DFT results

Q: What does r2SCAN+rVV10//rev-vdW-DF2 give for RuOF* → RuO* + F* on Ru(0001) precovered with 23.6 B/nm² (1.02 nm² cell) (remark: the same calculation in rev-vdW-DF2 missed its lab check on clean surfaces' barriers; a pose with a barely broken bond is lower; an adsorbed state may be short-lived; the layer has a lower arrangement that the search missed; the surface itself rearranges; the search may have missed a lower arrangement of the layer; only an estimate, as no saddle converged)?
A: The Ea from the adsorbed reactant is 0.13 eV.

Q: What does RPBE//rev-vdW-DF2 give for the reaction Mo(CH2CHCH2)Cp(CO)* → Mo(CH2CHCH2)(Cp)* + CO* on Mo(110)?
A: The Ea from the adsorbed reactant is 0.84 eV.